DFT results

[GFN1-xTB (tight binding)] diamond cubic Si in Fd-3m: VRH shear modulus G = 46.81 GPa, VRH Young's modulus = 118.4 GPa, c11 = 129.1 GPa, c12 = 61.48 GPa, c44 = 58.22 GPa, polycrystalline Poisson's ratio ν (Hill average) = 0.265; vs experiment: shear modulus 64.1 GPa, Young's modulus 160 GPa (298 K), C11 167.4 GPa (diamond structure, elastic wave velocity), C12 64 GPa (single crystal, 300 K), C44 79.2 GPa (diamond, single crystal), Poisson's ratio 0.23 (substrate, approximate)
[PBE] tetragonal Si2SnGe in P-4m2: VRH shear modulus G = 43.33 GPa, VRH Young's modulus = 105.6 GPa, alloy formation enthalpy from the F-43m parent compounds SiSn and SiGe = 35.18 meV atom⁻¹, polycrystalline Poisson's ratio ν (Hill average) = 0.218, longitudinal sound velocity v_l (polycrystalline) = 5.390 km/s, transverse elastic wave velocity in the polycrystal = 3.237 km/s
[Stillinger-Weber (force field)] Cd2ZnSeTe2 in Imm2: VRH shear modulus G = 23.46 GPa, VRH Young's modulus = 60.95 GPa, polycrystalline Poisson's ratio ν (Hill average) = 0.299, longitudinal sound velocity v_l (polycrystalline) = 3.766 km/s, transverse elastic wave velocity in the polycrystal = 2.015 km/s, Debye temperature from elastic constants = 215.9 K
[SevenNet-l3i5+D3(BJ) (machine-learned potential)] tetragonal GaInN2 in P-4m2: VRH shear modulus G = 65.50 GPa, VRH Young's modulus = 171.9 GPa, alloy formation enthalpy from the F-43m parent compounds InN and GaN = 42.05 meV atom⁻¹, polycrystalline Poisson's ratio ν (Hill average) = 0.312, longitudinal sound velocity v_l (polycrystalline) = 6.070 km/s, transverse elastic wave velocity in the polycrystal = 3.171 km/s
[Stillinger-Weber (force field)] zincblende ZnS in F-43m: VRH shear modulus G = 21.85 GPa, VRH Young's modulus = 60.01 GPa, c11 = 104.6 GPa, c12 = 66.21 GPa, c44 = 23.82 GPa, polycrystalline Poisson's ratio ν (Hill average) = 0.373; vs experiment: shear modulus 31.2 GPa (β), Young's modulus 75 GPa (zincblende), C11 104 GPa (cubic, single crystal), C12 65.3 GPa (zincblende, 300 K), C44 46.1 GPa (cubic, 293 K), Poisson's ratio 0.28 (multispectral grade)
[MACE-MPA-0 (machine-learned potential)] rhombohedral GaAlTi2O6 in R3: VRH shear modulus G = 68.09 GPa, VRH Young's modulus = 181.4 GPa, ω_max(Γ) of the simulation cell = 587.3 cm-1, alloy formation enthalpy from the R3c parent compounds TiAlO3 and TiGaO3 = 6.077 meV atom⁻¹
[PET-MAD-S 1.6 (machine-learned potential)] tetragonal YLaSi in I4/mmm: VRH shear modulus G = 27.68 GPa, VRH Young's modulus = 73.21 GPa, c11 = 103.9 GPa, c12 = 54.26 GPa, c13 = 45.84 GPa, c33 = 118.6 GPa
[PET-MAD-S 1.6 (machine-learned potential)] Ta4C3N in Fmm2: VRH shear modulus G = 131.7 GPa, VRH Young's modulus = 332.9 GPa, ω_max(Γ) of the simulation cell = 613.6 cm-1, alloy formation enthalpy from the P-6m2 parent compounds TaC and TaN = -41.21 meV atom⁻¹